formula; system; theory; remark; result
amorphous-phase InGaZnO4; "O atom (bonded to 3 In; 3.62 Å from the defect) at an O vacancy holding one H (charge -1; as H on metal; the missing O was bonded to 3 In and 1 Zn; nearest metals In at 1.7 Å, Zn at 1.7 Å, In at 2.1 Å, In at 2.5 Å and Ga at 3.6 Å)"; HSE06 on r²SCAN geometries; "such values missed their lab check; a learned potential made the glass; it may ionize in a larger cell; metals trap two of the electrons, and in HSE06 such forms are almost never as stable as charge +1"; NQCC C_Q for ¹⁷O 5.24 MHz
amorphous oxide with a metal composition of In:Ga:Zn = 1:1:2; "O atom (bonded to 1 Ga and 2 Zn; to 2 Ga and 1 Zn without the defect; 3.38 Å from the defect) at interstitial H (charge -1; as H on metal; nearest metals Ga at 1.6 Å, In at 2.2 Å, Zn at 2.6 Å, Zn at 2.7 Å and Ga at 3.6 Å)"; LAK on r²SCAN geometries; "such values missed their lab check; a learned potential made the glass; usually not the lowest form at this charge; includes a lasting rearrangement of the glass"; NQCC C_Q for ¹⁷O 4.57 MHz
amorphous In-Zn-O with In:Zn = 1:3; "O atom (bonded to 2 In and 2 Zn; 2.99 Å from the defect) at an O vacancy (charge +2; the missing O was bonded to 1 In and 3 Zn; nearest metals Zn at 2.2 Å, Zn at 2.4 Å, Zn at 2.4 Å, In at 2.6 Å and Zn at 3.1 Å)"; HSE06 on r²SCAN geometries; "such values missed their lab check; a learned potential made the glass"; NQCC C_Q for ¹⁷O -2.98 MHz
amorphous oxide with a metal composition of In:Ga:Zn = 5:1:6; "O atom (bonded to 1 In, 1 Ga and 1 Zn; 3.00 Å from the defect) at an O vacancy (charge 0; the missing O was bonded to 3 In; nearest metals In at 1.5 Å, In at 2.2 Å, In at 2.6 Å, In at 3.5 Å and Zn at 3.5 Å)"; HSE06 on r²SCAN geometries; "such values missed their lab check; a learned potential made the glass; includes a lasting rearrangement of the glass"; NQCC C_Q for ¹⁷O 3.89 MHz
amorphous Ga-Zn-O with Ga:Zn = 1:2; "O atom (bonded to 1 Ga and 3 Zn; to 1 Ga and 2 Zn without the defect; 3.91 Å from the defect) at an O vacancy (charge +2; the missing O was bonded to 1 Ga and 2 Zn; nearest metals Zn at 1.9 Å, Ga at 2.2 Å, Zn at 2.6 Å, Ga at 3.2 Å and Ga at 3.9 Å)"; HSE06 on r²SCAN geometries; "such values missed their lab check; a learned potential made the glass; includes a lasting rearrangement of the glass"; NQCC C_Q for ¹⁷O -3.12 MHz
amorphous In-Zn-O with In:Zn = 2:1; "O atom (bonded to 3 In and 1 Zn; 2.71 Å from the defect) at an O vacancy (charge +2; the missing O was bonded to 2 In and 2 Zn; nearest metals Zn at 2.1 Å, In at 2.4 Å, Zn at 2.5 Å, In at 2.7 Å and In at 3.2 Å)"; HSE06 on r²SCAN geometries; "such values missed their lab check; a learned potential made the glass; the sign means little, as η is near 1"; NQCC C_Q for ¹⁷O 2.83 MHz
amorphous In-Ga-Zn oxide (In:Ga:Zn = 3:2:1); "O atom (of a hydroxyl; neighbours Ga at 2.02 Å (which has 5 O), In at 2.16 Å (5 O), In at 2.27 Å (6 O); H at 0.996 Å; 1.0 Å from the defect) at an O vacancy holding two H (charge +2; as one H on metal and a hydroxyl; the missing O was bonded to 2 In, 1 Ga and 1 Zn; nearest metals Zn at 1.8 Å, Ga at 1.9 Å, In at 2.8 Å, In at 2.8 Å and In at 3.2 Å)"; r2SCAN; "such values missed their lab check; a learned potential made the glass"; "NQCC C_Q for ¹⁷O -4.54 MHz; quadrupolar asymmetry parameter η_Q 0.62"
amorphous In-Zn-O with In:Zn = 1:5; "O atom (bonded to 4 Zn; 3.41 Å from the defect) at an O vacancy (charge +2; the missing O was bonded to 4 Zn; nearest metals Zn at 1.7 Å, Zn at 2.4 Å, Zn at 2.7 Å, Zn at 2.9 Å and In at 3.1 Å)"; HSE06 on r²SCAN geometries; "such values missed their lab check; a learned potential made the glass; includes a lasting rearrangement of the glass"; NQCC C_Q for ¹⁷O 2.96 MHz
amorphous In-Ga oxide (In:Ga = 2:1); "O atom (bonded to 1 In and 2 Ga; to 2 In and 2 Ga without the defect; 3.47 Å from the defect) at interstitial H (charge -1; as a hydroxyl; nearest metals In at 2.4 Å, In at 2.5 Å, In at 2.5 Å, In at 2.9 Å and Ga at 3.2 Å)"; LAK on r²SCAN geometries; "such values missed their lab check; a learned potential made the glass; it may ionize in a larger cell; metals trap two of the electrons, and in HSE06 such forms are almost never as stable as charge +1; includes a lasting rearrangement of the glass"; NQCC C_Q for ¹⁷O -4.07 MHz
amorphous Ga-Zn-O with Ga:Zn = 1:1; O atom (bonded to 3 Ga at 1.86 to 1.89 Å), quenched structure 6, no defects; r2SCAN; "such values missed their lab check; a learned potential made the glass"; "NQCC C_Q for ¹⁷O 5.98 MHz; quadrupolar asymmetry parameter η_Q 0.10"
amorphous oxide with a metal composition of In:Ga:Zn = 4:1:1; O atom (bonded to 2 In, 1 Ga and 1 Zn at 1.83 to 2.62 Å), quenched structure 7, no defects; r2SCAN; "such values missed their lab check; a learned potential made the glass; the sign means little, as η is near 1"; "NQCC C_Q for ¹⁷O -3.89 MHz; quadrupolar asymmetry parameter η_Q 0.98"
amorphous Ga-Zn-O with Ga:Zn = 1:5; "O atom (bonded to 1 Ga and 3 Zn; 3.19 Å from the defect) at interstitial H (charge -1; as a hydroxyl; nearest metals Zn at 2.4 Å, Zn at 2.4 Å, Zn at 2.5 Å, Ga at 2.6 Å and Zn at 2.8 Å)"; r2SCAN; "such values missed their lab check; a learned potential made the glass; metals trap two of the electrons, and in HSE06 such forms are almost never as stable as charge +1; the sign means little, as η is near 1"; "NQCC C_Q for ¹⁷O 2.84 MHz; quadrupolar asymmetry parameter η_Q 0.91"
amorphous In-Ga-O with In:Ga = 1:2; "O atom (bonded to 1 In and 3 Ga; 3.43 Å from the defect) at an O vacancy (charge +2; the missing O was bonded to 2 In and 1 Ga; nearest metals Ga at 2.1 Å, In at 2.2 Å, In at 2.4 Å, Ga at 2.9 Å and Ga at 3.4 Å)"; HSE06 on r²SCAN geometries; "such values missed their lab check; a learned potential made the glass; the sign means little, as η is near 1"; NQCC C_Q for ¹⁷O -2.33 MHz
amorphous oxide with a metal composition of In:Ga:Zn = 2:1:3; O atom (bonded to 3 In and 1 Ga at 1.91 to 2.30 Å), quenched structure 6, no defects; HSE06 on r²SCAN geometries; "such values missed their lab check; a learned potential made the glass"; NQCC C_Q for ¹⁷O 3.09 MHz
amorphous oxide with a metal composition of In:Ga:Zn = 10:1:1; "O atom (of a hydroxyl; neighbours Zn at 1.93 Å (which has 5 O), In at 2.08 Å (6 O); H at 0.996 Å; 1.0 Å from the defect) at interstitial H (charge +1; as a hydroxyl; nearest metals In at 2.6 Å, In at 2.6 Å, Zn at 2.7 Å, In at 2.8 Å and In at 3.3 Å)"; r2SCAN; "such values missed their lab check; a learned potential made the glass; the sign means little, as η is near 1"; "NQCC C_Q for ¹⁷O 4.00 MHz; quadrupolar asymmetry parameter η_Q 0.97"
amorphous-phase Ga2O3; "O atom (bonded to 3 Ga; 2.40 Å from the defect) at an O vacancy (charge 0; the missing O was bonded to 4 Ga; nearest metals Ga at 1.2 Å, Ga at 1.7 Å, Ga at 2.2 Å, Ga at 2.5 Å and Ga at 3.5 Å)"; LAK on r²SCAN geometries; "such values missed their lab check; a learned potential made the glass"; NQCC C_Q for ¹⁷O 6.54 MHz
amorphous oxide with a metal composition of In:Ga:Zn = 1:4:1; O atom (bonded to 2 In and 1 Ga at 1.82 to 2.12 Å), quenched structure 8, no defects; HSE06 on r²SCAN geometries; "such values missed their lab check; a learned potential made the glass"; NQCC C_Q for ¹⁷O 5.37 MHz
amorphous Ga-Zn oxide (Ga:Zn = 5:1); "O atom (of a hydroxyl; neighbours Ga at 1.84 Å (which has 4 O), Ga at 1.95 Å (5 O); H at 0.977 Å; 0.98 Å from the defect) at interstitial H (charge +1; as a hydroxyl; nearest metals Ga at 2.4 Å, Ga at 2.4 Å, Ga at 2.8 Å, Zn at 2.9 Å and Ga at 3.0 Å)"; r2SCAN; "such values missed their lab check; a learned potential made the glass"; "NQCC C_Q for ¹⁷O 7.60 MHz; quadrupolar asymmetry parameter η_Q 0.65"
amorphous oxide with a metal composition of In:Ga:Zn = 3:1:1; "O atom (bonded to 2 In and 1 Ga; 3.44 Å from the defect) at interstitial H (charge +1; as a hydroxyl; nearest metals Zn at 2.4 Å, In at 2.6 Å, In at 2.7 Å, In at 2.8 Å and In at 3.4 Å)"; LAK on r²SCAN geometries; "such values missed their lab check; a learned potential made the glass"; NQCC C_Q for ¹⁷O 4.26 MHz
amorphous oxide with a metal composition of In:Ga:Zn = 1:2:1; "O atom (bonded to 2 Ga and 1 Zn; 3.24 Å from the defect) at an O vacancy holding one H (charge -1; as H on metal; the missing O was bonded to 2 Ga and 1 Zn; nearest metals Ga at 1.4 Å, Ga at 2.1 Å, Zn at 2.6 Å, Ga at 2.9 Å and Ga at 3.1 Å)"; r2SCAN; "such values missed their lab check; a learned potential made the glass; it may ionize in a larger cell; metals trap two of the electrons, and in HSE06 such forms are almost never as stable as charge +1"; "NQCC C_Q for ¹⁷O 5.38 MHz; quadrupolar asymmetry parameter η_Q 0.54"
amorphous oxide with a metal composition of In:Ga:Zn = 2:1:2; O atom (bonded to 2 In and 1 Ga at 1.86 to 2.17 Å), quenched structure 5, no defects; HSE06 on r²SCAN geometries; "such values missed their lab check; a learned potential made the glass"; NQCC C_Q for ¹⁷O 5.45 MHz
amorphous In-Ga oxide (In:Ga = 1:5); "O atom (bonded to 3 Ga; 2.93 Å from the defect) at an O vacancy holding one H (charge -1; as H on metal; the missing O was bonded to 1 In and 2 Ga; nearest metals Ga at 1.6 Å, Ga at 2.0 Å, In at 2.2 Å, Ga at 3.3 Å and Ga at 3.3 Å)"; r2SCAN; "such values missed their lab check; a learned potential made the glass; metals trap two of the electrons, and in HSE06 such forms are almost never as stable as charge +1"; "NQCC C_Q for ¹⁷O 5.58 MHz; quadrupolar asymmetry parameter η_Q 0.16"
amorphous In-Zn-O with In:Zn = 1:1; "O atom (bonded to 1 In and 3 Zn; 3.69 Å from the defect) at interstitial H (charge -1; as a hydroxyl; nearest metals In at 2.6 Å, Zn at 2.6 Å, In at 2.6 Å, In at 2.9 Å and Zn at 2.9 Å)"; HSE06 on r²SCAN geometries; "such values missed their lab check; a learned potential made the glass; metals trap two of the electrons, and in HSE06 such forms are almost never as stable as charge +1; includes a lasting rearrangement of the glass"; NQCC C_Q for ¹⁷O 4.04 MHz
amorphous-phase In2O3; "O atom (bonded to 4 In; 3.00 Å from the defect) at an O vacancy holding one H (charge +1; as H on metal; the missing O was bonded to 4 In; nearest metals In at 2.0 Å, In at 2.4 Å, In at 2.5 Å, In at 2.6 Å and In at 3.4 Å)"; LAK on r²SCAN geometries; "such values missed their lab check; a learned potential made the glass"; NQCC C_Q for ¹⁷O -0.89 MHz